First-principles data

amorphous InGaZnO4 of low density (5.53 g/cm³), O atom (bonded to 1 In and 2 Ga; to 2 In and 1 Ga without the defect; 2.68 Å from the defect) at interstitial H (charge -1; as H on metal; nearest metals Ga at 1.6 Å, Zn at 1.7 Å, Ga at 3.1 Å, Ga at 3.1 Å and Ga at 3.1 Å) by r²SCAN (remark: such values missed their lab check; a learned potential made the glass; usually not the lowest form at this charge) → nuclear quadrupole coupling constant C_Q of ¹⁷O 4.26 MHz, electric-field-gradient (EFG) asymmetry η 0.29